DFT results

With the study of doping limits (r2SCAN, against HSE06's band edges), we obtain for Cs2ZnTiTe4 (Fddd) an n-type pinning energy below the CBM of 0.14 eV.
Calculations on Bi₃Ga₅O₁₂ (#230) with r2SCAN meta-GGA yield a D_calc of 7.88 g/cm^3, a signed distance to the hull of all other phases (positive above) of 25 meV atom⁻¹ and an E_coh of 4.54 eV/atom.
Calculations on a (001) slab of Ca₄Sc₃Ir₂O₄ (#139) with r2SCAN meta-GGA yield a specific surface energy of 0.6 J/m2.
Calculations on CrSe₂ (#227) with r2SCAN+rVV10 yield a net magnetization of 0.8 μB per atom.
Calculations on Ag₂GeSe₂S (#36) with r2SCAN+rVV10 yield a D_calc of 5.54 g/cm^3, a signed distance to the hull of all other phases (positive above) of 31 meV atom⁻¹ and an E_coh of 3.37 eV/atom.
With r2SCAN+rVV10, we obtain for LiMgRhSn (#216) an atomic volume of 16 Å³/atom.
Calculations on Be₂TaN₃ (#36) with r2SCAN meta-GGA yield a shear modulus of elasticity of 84 GPa and an elastic modulus of 216 GPa.
With r2SCAN meta-GGA, we obtain for CoNi₂OsRh₂Pt₄ (#99) (remark: the magnetic order is undecided) a net magnetization of 0.0 μB per atom.